[r²SCAN] ThCr2Si2-type Ir2TbSi2, (001) surface, a half layer of Tb termination above Si: E_surf = 1.74 J/m²
[r2SCAN+rVV10] tetragonal Ga2SiTe (I-42d), (110) surface, Ga termination above SiTe: E_surf = 0.81 J/m²
[r²SCAN] orthorhombic LaAsS3 (Pna2_1), (100) surface, S termination above S: E_surf = 0.51 J/m²
[r2SCAN+U] orthorhombic GaFeCaO4 (Cmcm), (110) surface, a half layer of Ca termination above 2 O: E_surf = 1.05 J/m²
[r²SCAN] BiScWO6 (P-31c), (0001) surface, ending in half a plane of Bi over 3 O: E_surf = 0.40 J/m²
[r²SCAN] trigonal Sm2O2Se (P-3m1), (01-11) surface, O termination above Sm: E_surf = 0.69 J/m²
[r²SCAN] hexagonal beryllium nitride (Be3N2) (P6_3/mmc), (10-10) surface, Be2N termination above Be2N2: E_surf = 1.61 J/m²
[r²SCAN] cubic Be13Gd (Fm-3c), (111) surface, a half layer of Be termination above a half layer of Be, a half layer of Be and 3 Be: E_surf = 2.58 J/m²
[r²SCAN] monoclinic Sc2GeO5 (C2/c), (001) surface, a half layer of O termination above GeO, Sc, a half layer of O and O: E_surf = 1.14 J/m²
[r2SCAN+rVV10] orthorhombic CsP7 (Pbcm), (100) surface, P termination above 2 P: E_surf = 0.19 J/m²
[r2SCAN+rVV10] triclinic C14H14CuN4O8 (P-1), (01-1) surface, H termination above H (out of CH), C (out of CH), O, H (out of CH), CN, C (out of CH) and CH: E_surf = 0.28 J/m²
[r²SCAN] rock-salt TmAs (Fm-3m), (110) surface, ending in TmAs over TmAs: E_surf = 1.54 J/m²
[r²SCAN] triclinic copper(II) hexafluorotitanate (CuTiF6) (P-1), (010) surface, F termination above 2 F: E_surf = 0.21 J/m²
[r²SCAN] rhombohedral Sr3NaSbO6 (R-3c), (11-20) surface, 2 Sr termination above 2 O: E_surf = 1.02 J/m²
[r2SCAN+rVV10] rhombohedral thallium antimony telluride (TlSbTe2) (R-3m), (10-14) surface, Te termination above TlSb: E_surf = 0.32 J/m²
[r²SCAN] orthorhombic Al3Ag2Y3 (Cmcm), (100) surface, Al3Ag2Y3 termination above Al3Ag2Y3: E_surf = 1.41 J/m²
[r²SCAN] cubic perovskite SrCrO3 (Pm-3m), (110) surface, ending in half a plane of O over SrCrO: E_surf = 1.21 J/m²
[r²SCAN] orthorhombic AuGd (Cmcm), (010) surface, Gd termination above Au: E_surf = 0.99 J/m²
[r2SCAN+rVV10] monoclinic NbMnS5 (P2_1/m), (201) surface, a half layer of S termination above 2 S, a half layer of S and S: E_surf = 0.29 J/m²
[r²SCAN] willemite-type zinc germanate, (21-31) surface, Zn termination above Zn and O: E_surf = 1.02 J/m²
[r²SCAN] orthorhombic Ni3Ta (Pmmn), (100) surface, Ni3Ta termination above Ni3Ta: E_surf = 2.50 J/m²
[r²SCAN] rhombohedral GaNi2Ba (R-3m), (0001) surface, a half layer of Ba termination above Ni: E_surf = 0.79 J/m²
[r²SCAN] rhombohedral InPd3Ca2 (R-3m), (01-12) surface, a half layer of PdIn termination above Ca: E_surf = 1.04 J/m²
[r²SCAN] tetragonal Sr4Ba5 (I4/mmm), (100) surface, 2 Ba termination above Sr: E_surf = 0.33 J/m²